DFT results

C2H2 adsorbed on bare C54-TiSi2(001), coverage 0.64 per nm², intact by RPBE (remark: the thin slab distorts; the surface is metastable, as it has a lower form) -> shortest bond from adsorbate C to surface Si 1.89 Å
Σ53 (950)[001] symmetric tilt grain boundary in bcc W by PBEsol + Landauer transport (remark: the same calculation in r2SCAN missed its lab check) -> specific resistance 1.15 fΩ m², mean electron reflection probability 51.6 %, Landauer conductance per area 0.4481 ×10¹⁵ S/m²
H-transfer step from adsorbed CHCHCHO to the Cu(111) surface, CHCHCHO* → CHCHCO* + H* by r2SCAN+rVV10//rev-vdW-DF2 (remark: the same calculation in rev-vdW-DF2 missed its lab check) -> activation barrier from the adsorbed reactant 0.85 eV
antipolar orthorhombic (Pbca) ZrO2 with Sc on 6.25% of the cation sites and compensating vacancies on 1.56% of the O sites, clamped to the polar phase's (001) plane at +1% biaxial strain, in its own lowest orientation, one quasi-random Zr30Sc2O63 cell by r²SCAN (remark: not checked against measurements) -> shortest edge of the pseudocubic cell 5.012 Å, middle edge of the pseudocubic cell 5.121 Å, longest edge of the pseudocubic cell 5.329 Å